DFT results

[r²SCAN with hybrid band edges] a-Be0.5Hf0.5O1.29N0.14–4H-SiC interface (remark: a learned potential made the glass; this method failed a lab check: barrier for electrons): CBM of Be0.5Hf0.5O1.29N0.14 relative to 4H-SiC = 0.90 eV
[r²SCAN+rVV10 with HSE06 band edges] CuAl2(110) [I4/mcm] on a SiC(110) [F-43m] substrate (remark: this method failed a lab check: a barrier's change between two metals on one substrate): n-type SBH = 0.52 eV, p-type SBH = 1.71 eV
[r²SCAN with HSE06 band edges] interface between LaGe and F-terminated diamond(001) (remark: this method failed its lab check): n-type SBH = 0.27 eV, p-type SBH = 5.02 eV
[r²SCAN with HSE06 band edges] interface between Ta5Si3 and β-Ga2O3(100) (remark: this method failed its lab check): n-type SBH = 0.40 eV, p-type SBH = 3.78 eV
[r²SCAN+rVV10 with HSE06 band edges] Rh(111) on BaWO4(001) (scheelite structure): n-type SBH = 2.42 eV
[r²SCAN with HSE06 band edges] Cd on AlGaAs2(110) (remark: this method failed a lab check: a barrier's change between two contacts on one III–V crystal; this method failed a lab check: a barrier's change between two nitrides or other such compounds on Si or Ge): n-type SBH = 1.19 eV, p-type SBH = 0.55 eV
[r²SCAN with hybrid band edges] a-Ta0.9Be0.1O1.43N0.61–4H-SiC interface (remark: a learned potential made the glass; this method failed a lab check: barrier for electrons): CBM of Ta0.9Be0.1O1.43N0.61 relative to 4H-SiC = -0.26 eV
[r²SCAN+rVV10 with HSE06 band edges] Ca-ended CaSnO3(010) with a Ta(110) overlayer: n-type SBH = -0.11 eV
[r²SCAN+rVV10 with HSE06 band edges] PdTe2/1L HfS2 contact (remark: this method failed a lab check: a barrier's change between two contacts, against spectra): n-type SBH = 0.289 eV, p-type SBH = 1.764 eV
[r²SCAN with hybrid band edges] amorphous Hf0.6Tb0.4O1.8 on monolayer WSe2 (remark: a learned potential made the glass; this method failed its lab check; 4f levels left out): CBM of Hf0.6Tb0.4O1.8 relative to WSe2 = 2.242 eV, VBM of WSe2 relative to Hf0.6Tb0.4O1.8 = 2.011 eV
[r²SCAN+rVV10 with HSE06 band edges] YPd3(110) [Pm-3m] on a BaTiO3(11-20) [R3m] substrate (remark: this method failed a lab check: a barrier's change between two metals on one substrate): n-type SBH = 0.19 eV, p-type SBH = 3.48 eV
[r²SCAN+rVV10 with HSE06 band edges] TiAl3(112) [I4/mmm] on a Ga2S3(010) [Cc] substrate (remark: this method failed a lab check: a barrier's change between two metals on one substrate): n-type SBH = 1.33 eV, p-type SBH = 1.65 eV